Calculated properties

crystal	symmetry	case	theory	remark	highest optical phonon frequency at Γ [1/cm]	observed
WRu2Ni	I4/mmm	on the lattice of WCo2Ni	r²SCAN	without LO-TO splitting	292	-
monoclinic Pt₄Si₃Ge	Pm	-	PET-MAD-S 1.6 (machine-learned potential)	without LO-TO splitting	376	-
Ru2C	Pnnm	on the lattice of Co2C	HSE	without LO-TO splitting	985	-
rhombohedral C	R3̄m	+1.2% [11̄00]/[0001] shear strain	r2SCAN+rVV10	doubtful: the k-mesh, or the interpolation on it, may be too coarse; without LO-TO splitting	1613	unstrained C (diamond, Fd-3m): highest zone-centre phonon 1332 cm⁻¹ (single crystal, T2g, Raman)
BAsO4	F-43m	on the lattice of BNbO4	r²SCAN	without LO-TO splitting	904	-
rhombohedral Cr₂CP₂	R3̄m	-	rVV10	without LO-TO splitting	634	-
cubic YScAl₄	F4̄3m	-	N12	without LO-TO splitting	432	-
orthorhombic SrCaPt₂Zn	Imm2	-	GGA-PBEsol	without LO-TO splitting	208	-